bare wurtzite ZnO(10-10), surface Zn atom (bonded to 3 O, and to N of the adsorbate; 0.3 Å above the adsorbate-free surface's top heavy atom) beside the adsorbed product of the step SiH3* → SiH2* + H* (earlier: SiH3(NiPr2) dissociates at its bond to NiPr2), coverage 0.75 per nm² / HSE06 ΔSCF on r2SCAN+rVV10 geometries (remark: its lab check passed, but had no case like this; the product may have lower forms) / binding energy offset of the zinc 2p3/2 photoemission peak from the substrate's own peak 0.84 eV